1. ordered Ga₀.₂₅Al₀.₇₅P in P-43m, no. 215, vanadium replacing gallium, ordered compound, μi set to the pure elements: rev-vdW-DF2 with HSE06 band edges (remark: not checked against measurements) formation energy with the Fermi level at midgap 1.27 eV, lowest-formation-energy charge state at midgap 0.00 e
2. rhombohedral BaTiO₃, gadolinium replacing titanium (GdTi), chemical potentials referenced to the elemental phases: HSE06 (remark: a hybrid suits this metal reservoir poorly; the guest's 4f shell is frozen; not checked against measurements) formation energy with the Fermi level at midgap 1.33 eV, lowest-formation-energy charge state at midgap -1 e, formation energy E_f of the defect with charge +1 for a Fermi level at the top of the valence band 1.84 eV, formation energy E_f of the defect with charge -1 for a Fermi level at the top of the valence band 3.41 eV